Computed values

crystal  symmetry  method  mean interband ε2 from 800 to 2500 nm
YRh5In4  P4/mmm  DFT (r2SCAN)  30